unsupported 8-cation-layer HfO2 (011) slab cleaved from the monoclinic P21/c phase, double-sided H2O adsorption, 1 per side per 37 Å² cell by r²SCAN+rVV10 (remark: the same calculation in HSE06 missed its lab check; sensitive to the arrangement of H; the k-mesh can miss a band edge) → bulk-referenced ionization potential (average of the two surfaces) 6.21 eV